Calculated properties

DFT-r2SCAN run on F1 N5 Y6 in C2/m finished: distance from nitrogen to the closest atom in its first coordination shell = 2.321 Å, longest N–neighbour distance in the first coordination sphere = 2.479 Å
r2SCAN+D3(BJ) run on C22H14N2 in P2_1/c finished: distance from nitrogen to the closest atom in its first coordination shell = 1.010 Å, longest N–neighbour distance in the first coordination sphere = 1.010 Å
DFT-r2SCAN run on C13H11Br2N2Sb in Cm finished: distance from nitrogen to the closest atom in its first coordination shell = 1.327 Å, longest N–neighbour distance in the first coordination sphere = 1.354 Å
HSE06+D3 run on C4H12Br4CuN2 in C2/c finished: distance from nitrogen to the closest atom in its first coordination shell = 1.031 Å, longest N–neighbour distance in the first coordination sphere = 1.031 Å
DFT-HSE06 run on La4 N2 O3 in C2/m finished: distance from nitrogen to the closest atom in its first coordination shell = 2.330 Å, longest N–neighbour distance in the first coordination sphere = 2.371 Å
DFT-r2SCAN run on Hf1 N6 Y5 in C2/m finished: distance from nitrogen to the closest atom in its first coordination shell = 2.298 Å, longest N–neighbour distance in the first coordination sphere = 2.526 Å
r2SCAN+rVV10 run on Si2H7NS in Cc finished: distance from nitrogen to the closest atom in its first coordination shell = 1.027 Å, longest N–neighbour distance in the first coordination sphere = 1.049 Å
DFT-r2SCAN run on Ca2 N2 S1 in C2/c finished: distance from nitrogen to the closest atom in its first coordination shell = 1.241 Å, longest N–neighbour distance in the first coordination sphere = 1.241 Å
DFT-r2SCAN run on Hf4ZrTiN4O6 in Cm finished: distance from nitrogen to the closest atom in its first coordination shell = 2.022 Å, longest N–neighbour distance in the first coordination sphere = 2.208 Å
DFT-r2SCAN run on SrN (strontium mononitride) in C2/m finished: distance from nitrogen to the closest atom in its first coordination shell = 1.219 Å, longest N–neighbour distance in the first coordination sphere = 2.637 Å
DFT-HSE06 run on ZnN6 in C2 finished: distance from nitrogen to the closest atom in its first coordination shell = 1.133 Å, longest N–neighbour distance in the first coordination sphere = 1.221 Å